First-principles data

| Compound | Space group | System | Theory | Remark | Result | observed |
|---|---|---|---|---|---|---|
| C13 F4 K1 N1 Zn1 | P1 | without spin polarization | r2SCAN+rVV10 | - | mass density 2.21 g/cc; E$_{coh}$ 6.27 eV/atom | - |
| Bi1 Cs2 H1 | I4mm | - | r²SCAN | - | formation enthalpy -0.39 eV/atom | - |
| Bi2 Co1 O6 Sn1 | P2$_1$ | - | r2SCAN+U+rVV10 | - | maximum atomic magnetic moment μ$_{max}$ 2.61 μB; μ$_{0M}$ 0.00 T; energetic preference for ferromagnetism over the lowest-lying alternative ordering -14 meV per magnetic atom | - |
| Ni2Ge3O8 | R-3m | - | r2SCAN+U | - | V/N 10.8 Å^3/atom | - |
| Cs4 N10 O1 | C2 | (2 0 1) face | r2SCAN+rVV10 | perhaps lowered by a distortion | surface energy γ 0.29 J/m^2 | - |
| Bi2NiHfO6 | P21/c | - | r2SCAN+U+rVV10 | - | V/N 12.7 Å^3/atom | - |
| NiRh2O4 | Imma | - | r2SCAN+U | - | maximum atomic magnetic moment μ$_{max}$ 1.63 μB; μ$_{0M}$ 0.00 T; energetic preference for ferromagnetism over the lowest-lying alternative ordering -5.1 meV per magnetic atom | - |
| Fe$_2$(SO$_4$)$_2$(OH)$_2$·7H$_2$O | P1 | - | r2SCAN+U+rVV10 | - | mass density 2.36 g/cc; decomposition energy (negative if stable) 11 meV/atom | Fe2(SO4)2(OH)2(H2O)7 (hohmannite, triclinic, P-1): density = 2.2 g/cm³ (specific gravity of mineral) |
| GdNbSiN4 | Cmcm | - | r²SCAN | - | V/N 11.0 Å^3/atom | - |
| chromium | Im$\bar{3}$m | - | r²SCAN | - | mass density 6.65 g/cc; E$_{coh}$ 3.49 eV/atom; D(E$_F$) 0.103 per eV per atom | density = 7.14 g/cm³ (bcc, polycrystal, 293 K), cohesive energy = 95 kcal/mol, or 4.12 eV per atom (bcc, heat of sublimation) |
| H10 Y7 Zn2 | I4/mmm | (1 0 5) face | GGA-PBEsol | - | work function φ 3.29 eV | - |
| Cd3 Te4 Tl2 | C2/c | - | r2SCAN+rVV10 | - | shear modulus 10.3 GPa; Young's modulus of elasticity 27.3 GPa | - |